Calculated properties

formula, space group, system, method, remark, result, experimental value
rock-salt SrS, "Fm3̄m, no. 225", -, DFT (r2SCAN), -, lattice constant a 6.047 Å; density 3.596 g/cm³; mean distance to the nearest neighbour 3.023 Å; shortest distance from Sr to its first shell of neighbours 3.023 Å; longest distance from Sr to its first shell of neighbours 3.023 Å, "a = 6.02 Å (298 K), density 3.7 g/cm³ (NaCl type)"
Sn2SiGe3, Imm2, -, DFT-PBEsol, -, density of states within about 0.2 eV of the Fermi level 0.059 states/eV per atom, -
Y2Ga3Al2N7, R3m, -, DFT-PBE, -, hole mass (harmonic mean over directions) 0.710 m_e, -
CuInO2, P4mm, -, DFT-PBE, -, density of states within about 0.2 eV of the Fermi level 0.371 states/eV per atom, -
lead titanium zirconium oxide Pb₂TiZrO₆, "P4/mcc, no. 124", -, DFT-PBEsol, without LO-TO splitting, highest zone-center phonon frequency 812 cm⁻¹, -
potassium sodium copper oxide KNa₂CuO₂, "I4mm, no. 107", -, MACE-MPA-0 (machine-learned potential), -, elastic constant C44 0.94 GPa; Poisson's ratio (Hill average) 0.403, -
cesium lead tin bromide CsPbSnBr₅, "Fmmm, no. 69", -, DFT-PBE, -, hole mass (harmonic mean over directions) 1.831 m_e, -
niobium phosphide NbP, "I4₁md, no. 109", +1.5% (110) biaxial strain, DFT-PBEsol, -, strain normal to the (110) plane -0.610 %, -